Calculations on Ag-site Cd (CdAg) (next to 12 Ag) in PtAg<sub>4</sub> (R-3m) (1 in 28) with DFT (PBEsol) yield a ΔE<sub>sub</sub> of -0.2 eV.
Calculations on CaTaNO₂ (I4/mcm) with hybrid DFT (HSE06) yield a volume of 12 Å3/atom.